## NaC2O2 (P21/c, no. 14), neutral C vacancy (V_{C}) (site 1 of 2), 40-atom cell, from the pure elements
r2SCAN meta-GGA results
ΔE_f: 1.1 eV

## AlCuMg14 (P-6m2, no. 187), neutral Al-on-Mg antisite (Al_{Mg}) (next to 2 Cu and 10 Mg), 48-atom cell, from the pure elements
DFT (PBEsol) results
remark: doubtful: a reported test of magnetic order or of stability may not show what is said of it
ΔE_f: 0.0 eV